Y2ScPt6Pd3 [C2/m], -0.75% biaxial strain in the (010) plane by PET-MAD-S 1.6 (machine-learned potential) => V/N 16.7 Å3/atom
BeMgCd2Te4 [P-42m] by r2SCAN-L => V/N 31.3 Å3/atom
ZnCd2Al2Te6 [P1] by r2SCAN meta-GGA => V/N 33.1 Å3/atom
BaCaGeS4 [P21/m] by r2SCAN+D3(BJ)-ATM => V/N 25.2 Å3/atom
K3SH [Pm-3m] by DFT-LDA => V/N 23.2 Å3/atom
ScAgIn2 [Fm-3m] by r2SCAN meta-GGA => V/N 21.2 Å3/atom
Ga4SbPBi2 [I-4] by MACE-MPA-0 (machine-learned potential) => V/N 28.4 Å3/atom
Sr2MnHgO2Se2 [Cm] by N12 => V/N 21.7 Å3/atom